| Crystal | Case | Method | Remark | Most stable defect charge state with the Fermi energy at the amorphous InGa3Zn2O8 valence-band edge [e] | Stable charge state at the CBM of amorphous InGa3Zn2O8 [e] |
|---|---|---|---|---|---|
| O vacancy near the amorphous HfO2/amorphous InGa3Zn2O8 interface | 1.7 Å into the amorphous InGa3Zn2O8 from interface 2, at a site bonded to 2 Ga + 1 In + 1 Zn | TASK | one site in one model; shallow levels aren't counted; a nearby site is lower; a lower state of another sort isn't counted; includes a wider rearrangement of the stack; a lower structure may be missing | 2 | 0.00 |
| missing O atom with 2 H atoms added, near the boundary of amorphous Al2O3 on amorphous InGa3Zn2O8 | 0.3 Å into the amorphous InGa3Zn2O8 from interface 1 | TASK | one site in one model; shallow levels aren't counted; the passivant doesn't stay bonded at the defect; a nearby site is lower; a lower state of another sort isn't counted; includes a wider rearrangement of the stack; its depth differs with its charge | 4 | 0.00 |